{"formula": "In3Ga2Te5", "sg": "I4/mmm", "case": "(110) surface, 9.1 Å film", "xc": "r2SCAN+SOC", "remark": "doubtful", "N(E) within ~0.2 eV of E_F [states/eV per atom]": 0.400}
{"formula": "orthorhombic intermetallic La2Y2PtCu3", "sg": "Pmm2", "xc": "HISS+SOC", "volume [Å³/atom]": 24.1}
{"formula": "TiMo8", "sg": "C2/m", "case": "(010) surface, 8.8 Å film", "xc": "r²SCAN", "specific surface energy [J/m2]": 2.97}
{"formula": "VTaC2", "sg": "C2/m", "case": "(100) surface, 6.5 Å film", "xc": "vdW-DF", "remark": "doubtful: it includes the strain energy of another functional's geometry", "specific surface energy [J/m2]": 1.41}
{"formula": "monoclinic intermetallic Ta5Fe", "sg": "C2/m", "xc": "r²SCAN", "N(E) within ~0.4 eV of E_F [states/eV per atom]": 0.898, "DOS spin polarization near E_F [%]": -1.44, "G_H [GPa]": 64.81, "VRH Young's modulus [GPa]": 174.9, "maximum site-projected spin moment [Bohr magnetons]": 1.622, "ν_VRH": 0.349}
{"formula": "Na2PbMnCl6", "sg": "R3", "case": "neutral Cl interstitial, 30-atom cell", "xc": "PBEsol+U", "net spin magnetisation per cell [Bohr magnetons]": 14, "maximum site-projected spin moment [Bohr magnetons]": 4.604}
{"formula": "tetragonal intermetallic ScMo2Al4", "sg": "I4/mmm", "case": "neutral C_i defect, 28-atom supercell", "xc": "vdW-DF3-opt2", "N(E) within ~0.4 eV of E_F [states/eV per atom]": 0.462}
{"formula": "monoclinic Te3As4", "sg": "C2/m", "case": "neutral V_As defect (site 3 of 4), 42-atom cell, As-rich growth conditions", "xc": "HSE06+D3(BJ)", "remark": "doubtful: it includes the strain energy of another functional's geometry", "formation energy [eV]": 2.28}
{"formula": "MgBrAt", "sg": "C2/m", "case": "sheet, 1 layer", "xc": "LDA", "cleavage energy [J/m2]": 0.14}
{"formula": "hexagonal ZrNi2Sb (zirconium nickel antimonide)", "sg": "P63/mmc", "case": "Pd_Ni defect, substitution level 1/16", "xc": "PBEsol", "N(E) within ~0.4 eV of E_F [states/eV per atom]": 0.612}
{"formula": "FrK2As", "sg": "Fm-3m", "case": "Cs substituting for K, 1 in 16", "xc": "PBEsol", "calculated maximum bandgap in the neighbourhood of the Fermi energy [eV]": 0.508, "calculated E_LUMO − E_HOMO [eV]": 0.508}
{"formula": "hexagonal intermetallic Sr5Mg", "sg": "P-62m", "xc": "r²SCAN", "calculated bandgap [eV]": 0.00}
{"formula": "monoclinic ordered PtS0.5SeTe0.5", "sg": "P21", "case": "two-dimensional structure, 2L", "xc": "HSE06", "CBM effective mass [m₀]": 0.62}
{"formula": "LaCu2F6", "sg": "C2/m", "case": "(010) surface, 8.1 Å film", "xc": "PBEsol", "maximum site-projected spin moment [Bohr magnetons]": 0.523}
{"formula": "cubic La3AlO (lanthanum aluminum oxide)", "sg": "Pm-3m", "case": "S_O defect, substitution level 1/8", "xc": "PBEsol", "remark": "doubtful", "substitutional energy [eV]": 3.41}
{"formula": "monoclinic ZrNbNiP (zirconium niobium nickel phosphide)", "sg": "P21/m", "case": "(010) face, 8.9 Å thick layer", "xc": "HISS", "N(E) within ~0.2 eV of E_F [states/eV per atom]": 0.584}
{"formula": "orthorhombic intermetallic Ni5In(100) surface", "sg": "Cmmm", "case": "3.6 Å thick layer", "xc": "PBEsol", "work function φ [eV]": 4.73}
{"formula": "trigonal Ac2S2Te", "sg": "P-3m1", "xc": "HSE06", "volume [Å³/atom]": 33.2}
{"formula": "Pt2Ge", "sg": "P31m", "case": "Rh substituting for Ge (site 1 of 2), 1 in 9", "xc": "r2SCAN+SOC", "remark": "doubtful: it includes the strain energy of another functional's geometry", "substitutional energy [eV]": 2.28}
{"formula": "trigonal PbZnS2 (lead zinc sulfide)", "sg": "P3m1", "case": "P_S defect (site 4 of 4), substitution level 1/16", "xc": "HSE06+D3(BJ)", "remark": "doubtful: it includes the strain energy of another functional's geometry", "substitutional energy [eV]": 1.37}
{"formula": "HfZr3C2N2", "sg": "Pmm2", "xc": "vdW-DF-cx", "N(E) within ~0.4 eV of E_F [states/eV per atom]": 0.238}
{"formula": "monoclinic ordered CuMg0.5Zn0.5P2O7", "sg": "C2", "xc": "r²SCAN", "formation enthalpy [eV atom⁻¹]": -2.19}
{"formula": "NbVRu2", "sg": "P4/mmm", "xc": "PET-MAD-S 1.6 (machine-learned potential)", "lowest optical phonon frequency at Γ (imaginary shown as negative) [1/cm]": 92.41}
{"formula": "cubic RhPtSi (rhodium platinum silicide)", "sg": "F-43m", "case": "neutral Pt_Rh defect, 48-atom supercell", "xc": "r²SCAN", "average displacement of first-nearest-neighbor atoms away from the defect site [angstrom]": 0.054, "maximum atomic displacement in the host lattice [angstrom]": 0.054}